We ran rev-vdW-DF2 on an ordered monolayer of the alkyne C10H18 (R-C≡CH → RCC* + ½ H2, R = octyl) on bare Cu(100) (4.51 molecules per nm², 2 per cell) (remark: this kind of calculation missed its lab check) and found that its monolayer thickness (from the uncoated surface's top atom to the molecules', not counting H) is 9.9 Å.